Crystal; Space group; System; Theory; Remark; Calculated band gap [eV]
Ca₄BiS₂I; I4/mmm; -; HISS+SOC; -; 1.5
InSnTe; R3̄m; -; r2SCAN+rVV10; doubtful: the gap is so narrow that the bands may be crossed or inverted; 0.1
NiAgIn; F4̄3m; -; HSE06; -; 0.0
HgTl2PbBr4; C2/m; -; HSE06; -; 2.7
Ca₂SF₂; P3̄m1; -; HISS; -; 5.3
HfNb3AuIn; P1; -; HSE12s; -; 0.0
MgLa2SiO6; R-3; on the lattice of MgY2SiO6; BEEF-vdW; -; 4.1
HfSnO₄; P4̄2₁m; -; BLYP; -; 1.7